Calculated properties

When one H2O molecule in OSG (SiCOH) with two methyl groups per three Si atoms (modeled as Si27C18O45H54) is calculated with transition-state theory on PBE0-D3(BJ) on r²SCAN+rVV10 geometries (remark: not checked against measurements; the glass is a bond-switching model; may hold only below about 10^5 Pa; uncertain by an order of magnitude or more; a real film may be far more permeable; in some cells a lower path may be missing, or the top is approximate, as no saddle converged), the log10 of the permeability in mol/(m s Pa) (dilute gas, 25 °C, median over 5 cells) is -14.5.